With GGA-PBEsol, we obtain for a Ni2CuZn2Si(102) slab (P4/mmm) (spin polarization neglected) a WF of 4.7 eV.

With r2SCAN meta-GGA, we obtain for a LuNiIn2(170) slab (Cmcm) (spin polarization neglected) a WF of 3.6 eV.

With r2SCAN meta-GGA, we obtain for a ZrSi(100) slab (P2_13) a WF of 4.1 eV.

Calculations on an Ag3Ge5P6(100) slab (I-43m) with r2SCAN meta-GGA yield a WF of 4.7 eV.